Simulation summary

r²SCAN + a Boltzmann size-effect model predicts that WPt2 [Immm] ((101)-oriented single crystal, current direction [010], completely diffuse boundary scattering at the surfaces) (remark: not checked against measurements; its bulk resistivity comes from a calculation that missed its lab check) has an electrical resistivity as a 5 nm thin film at 295 K of 36.7 micro-ohm cm, an electrical resistivity as a 10 nm thin film at 295 K of 28.5 micro-ohm cm and an electrical resistivity as a 20 nm thin film at 295 K of 24.4 micro-ohm cm.
r²SCAN + a Boltzmann size-effect model predicts that HfAu3 [Pmmn] (upper face (100), I along [001], single grain, diffuse surfaces (p = 0), lattice parameters with a less than b) (remark: not checked against measurements; its bulk resistivity comes from a calculation that missed its lab check) has an electrical resistivity as a 5 nm thin film at 295 K of 55.0 micro-ohm cm, an electrical resistivity as a 10 nm thin film at 295 K of 44.7 micro-ohm cm and an electrical resistivity as a 20 nm thin film at 295 K of 39.3 micro-ohm cm.